compound; symmetry; functional; unscreened plasma frequency [eV]; root mean square (RMS) electron velocity on the Fermi surface [×10⁵ m/s]; λ × ρ_0 [×10⁻¹⁶ Ω m²]; ω_p,min [eV]; largest intraband plasma frequency [eV]; figure of merit ρλ along the optimal transport axis [×10⁻¹⁶ Ω m²]
AlCO2Ti4; P6_3/mmc; r2SCAN meta-GGA; 2.94; 2.58; 15.8; 2.58; 3.10; 14.1
La4S22Y11; C2/m; r2SCAN meta-GGA; 1.08; 3.91; 175; 0.35; 1.71; 73.5
NbV2Sb; Ama2; r2SCAN meta-GGA; 1.63; 2.05; 41.0; 1.59; 1.70; 38.3
AuIr2Mg4; I4/mmm; r2SCAN meta-GGA; 4.66; 7.03; 16.6; 2.22; 5.49; 12.0
Dy2Ge5Ru3; Ibam; r2SCAN meta-GGA; 1.46; 3.43; 85.7; 0.80; 1.94; 52.9
BaCrCuTe3; Cmcm; r²SCAN+rVV10; 1.45; 3.49; 87.2; 0.70; 2.01; 51.1
B6Cr2Mg; Immm; r2SCAN meta-GGA; 3.02; 2.94; 17.4; 2.53; 3.40; 14.1
CuS8Ta4; P-1; r²SCAN+rVV10; 2.29; 3.01; 29.0; 0.72; 3.27; 14.2
AgCa3Ga3; C2/m; r2SCAN meta-GGA; 3.08; 3.56; 20.0; 2.34; 3.59; 15.1
BiOPSc3; P2_1/m; r2SCAN meta-GGA; 2.05; 2.76; 35.0; 1.42; 2.53; 24.0
Al2Ti6Zn; C2/m; r2SCAN meta-GGA; 2.08; 2.24; 27.2; 1.35; 2.90; 14.8
Bi2In3Mg4; P-1; r²SCAN+rVV10; 5.40; 8.49; 15.4; 4.73; 5.81; 13.9